* Cd3SeTe2 [P3m1], +0.5% axial strain in the [1-100] direction: PBE0@PBE calculated smallest direct gap 1.589 eV
* Al3N2P [Imm2]: mBJ calculated smallest direct gap 0.684 eV
* ordered Hf0.5Zr0.5O2 [Pc]: PBE0@PBE calculated smallest direct gap 6.488 eV
* Sc2Ni2SnTe [R3m], at 9 GPa: DFT (PBEsol) calculated smallest direct gap 0.751 eV